Simulation summary

At the r²SCAN+rVV10 level, the band of the N-C stretch of CH2 bonded to C and N (mixed with the rock of CH3 bonded to C; C-C stretch of CH3 bonded to C; the 3rd highest in wavenumber of 3 such; one mode per cell) at the reacting site before the step O-H* + O-Hf(NEtMe)3* → (O)2Hf(NEtMe)2* + HNEtMe (earlier: Hf(NEtMe)4 binds at O-H and loses NEtMe as HNEtMe) on amorphous SiO2 with 4.1 OH per nm² (1.5 nm² cell) (remark: one small patch, and a learned potential made the glass) shows a ⟨d⟩ of the stretching bonds of 1.463 Å, a Cartesian IFC between the bonded atoms in the bond direction of 18.2 eV/Å² and a contrib. of named motion to band of 24 %.